According to r²SCAN, Nb2Hf3Ge3 (P6_3/mcm) has an E_form of -0.7 eV atom⁻¹.